crystal; symmetry; case; functional; remark; result
Ca2VN3 (001) surface; C2/c; 5.7 Å slab; GGA-PBEsol; -; ionization potential (IP) 4.33 eV
Hf2S (dihafnium sulfide); P63/mmc; substitutional Zr on the Hf site (Zr(Hf)), 6.25% Zr doping, -0.8% biaxial strain in the (0001) plane; GGA-PBE; -; DOS within ~0.4 eV of EF 0.446 states/eV per atom
WC-type niobium(III) nitride; -; neutral vacancy on the N sublattice (V(N)), supercell of 36 atoms; GGA-PBEsol; -; "average outward relaxation of the first-neighbor shell around the defect 0.011 angstrom; largest displacement of a host atom 0.016 angstrom"
CuPt-ordered InGaP2; R3m; (11-20) surface, 8.0 Å film; AM05; -; ionization potential (IP) 5.23 eV
Ti2PtNiSi2; Pmc21; -; GGA-PBE; -; volume per atom 14.1 Å^3/atom
HfZrBr8; P2; -; rev-vdW-DF2; doubtful; average electron effective mass 5.11 m_0
Cd3Br5Cl; Cm; -; PET-MAD-S 1.6+D3(BJ) (machine-learned potential); -; volume per atom 28.2 Å^3/atom
LiNa2CuSe2; P-6m2; substitutional Cl on the Se site (Cl(Se)) (next to 3 Li), 12.5% Cl-doped; PBE+D3(BJ); -; computed electronic gap between occupied and empty levels 0.000 eV